Computed values

At the r2SCAN with HSE06 band edges level, interstitial hydrogen in Al<sub>5</sub>C<sub>3</sub>N (P6<sub>3</sub>/mmc, No. 194) (at the defect's most favorable μ limit) shows a formation energy (charge +1, Fermi level at VBM) of -0.07 eV and a formation energy (charge -1, Fermi level at VBM) of 3.34 eV.
At the DD-RSH-CAM level, interstitial hydrogen in Ba<sub>4</sub>Hf<sub>3</sub>O<sub>10</sub> (I4/mmm, No. 139) shows a (+/-) level relative to the valence band maximum of 4.22 eV and a (+/-) level's depth below the conduction band minimum of 2.21 eV.
According to DFT-HSE06, Si on Hf's site in HfZrO4 (Pc) (an ordered alloy) has a magnetic moment (q = +1) of 1 Bohr magnetons, a magnetic moment (q = 0) of 0 Bohr magnetons and a magnetic moment (q = -1) of 1 Bohr magnetons.
According to r2SCAN+rVV10 with HSE06 band edges, oxygen on the bromine site in rubidium tetrabromoaurate (P2<sub>1</sub>/c, No. 14) (site multiplicity 4, Wyckoff letter e, coordinates 0.46 0.7 0.33) has a 300 K emission peak width (FWHM) for capture of a VBM hole by the -1 charge state of 0.38 eV.
At the r2SCAN with HSE06 band edges level, beryllium on the boron site in Ba<sub>3</sub>Si<sub>2</sub>B<sub>6</sub>O<sub>16</sub> (P-1, No. 2) (Wyck. 2i, x/a = 0.32, y/b = 0.76, z/c = 0.3) shows an emission FWHM at room temperature for electron capture in charge state 0 of 0.77 eV.
At the DFT-r2SCAN level, a (11-23)-oriented huntite-type YAB surface (terminated by O over 2 O, from the bulk band edges) shows a CBM depth below vacuum of 1.5 eV.
According to r2SCAN with HSE06 band edges, a strontium antisite on the platinum site in Sr<sub>8</sub>PtSi<sub>2</sub>O<sub>14</sub> (C2, No. 5) (remark: further charges may be stable) has a no. of unpaired e⁻ (charge 0) of 0.00, a no. of unpaired e⁻ (charge -1) of 1 and a no. of unpaired e⁻ (charge -2) of 0.00.
According to DFT-r2SCAN, a statistically disordered mixed crystal of ScTa<sub>0.35</sub>Nb<sub>0.65</sub>O<sub>4</sub> (P2/c, No. 13) has a mean atomic volume of 12 Å³/atom.
According to DFT-HSE06, ScTeI (Pmmn, No. 59) has a calculated 1L band gap of 1.56 eV.
At the r2SCAN with HSE06 band edges level, oxygen on the phosphorus site in Ca<sub>3</sub>Si<sub>8</sub>P<sub>14</sub> (P2<sub>1</sub>/c, No. 14) (Wyck. 4e, frac. coords 0.41 0.1 0.29, defect's lowest-energy growth limit) shows a formation energy (charge +1, Fermi level at VBM) of 1.71 eV, a formation energy (charge 0, Fermi level at VBM) of 2.32 eV and a formation energy (charge -1, Fermi level at VBM) of 2.63 eV.
According to DFT-r2SCAN, Mg on B's site next to a vacancy of N in h-BN (P63/mmc) has a binding energy for Mg<sub>B</sub><sup>×</sup> + V<sub>N</sub><sup>•</sup> → (Mg<sub>B</sub>–V<sub>N</sub>)<sup>•</sup> (isolated defects minus complex) of 3.61 eV, a binding energy for Mg<sub>B</sub>′ + V<sub>N</sub><sup>•</sup> → (Mg<sub>B</sub>–V<sub>N</sub>)<sup>×</sup> (isolated defects minus complex) of 4.62 eV, a binding energy for Mg<sub>B</sub>′ + V<sub>N</sub><sup>×</sup> → (Mg<sub>B</sub>–V<sub>N</sub>)′ (isolated defects minus complex) of 3.64 eV and a binding energy for Mg<sub>B</sub>′ + V<sub>N</sub>′ → (Mg<sub>B</sub>–V<sub>N</sub>)′′ (isolated defects minus complex) of 2.53 eV.
According to DFT-r2SCAN, a (101)-oriented CoRu surface (Pmma, No. 51) (terminated by Co over Ru) has a local moment on the cobalt atoms nearest the surface of 2.00 Bohr magnetons and a local moment on the ruthenium atoms nearest the surface of 0.84 Bohr magnetons.